| Formula | Symmetry | Method | Remark | Calculated band gap [eV] |
|---|---|---|---|---|
| AsSO | #139 | r²SCAN | doubtful: the gap is so narrow that the bands may be crossed or inverted | 0.04 |
| PtAuO2 | #10 | PBEsol | - | 0.00 |
| SrMoSe3 | Pm-3m | PBEsol | - | 0.00 |
| C3H5N9 | P-1 | PBE0 | - | 5.34 |